Calculated properties

A Hf atom (bonded to 6 O at 2.07 to 2.37 Å; 2.0 Å from the defect's centre; 4.2 Å into the monoclinic HfO2 from the interface) at an O vacancy (charge -2; 5.9 Å into the monoclinic HfO2 from the interface) in a stack of m-HfO2(001)/a-SiO2 heterostructure was studied in HSE06 ΔSCF (remark: atoms' shifts narrowly missed their lab check; one small model of the interface; the frozen core made Hf's shifts 21% too large in test molecules), where its Hf 4f binding energy shift with respect to the same atom without the defect equals -2.38 eV.